DFT results

## ordered RbLiTe0.5Se0.5 (Imma, orthorhombic)
WC results
remark: doubtful: it includes the strain energy of another functional's geometry
mixing energy relative to RbLiTe and RbLiSe in the P4/nmm structure: 10.64 meV atom⁻¹

## ordered RbLiTe0.75Se0.25 (I4mm, tetragonal)
SCAN results
remark: doubtful: it includes the strain energy of another functional's geometry
mixing energy relative to RbLiTe and RbLiSe in the P4/nmm structure: 9.099 meV atom⁻¹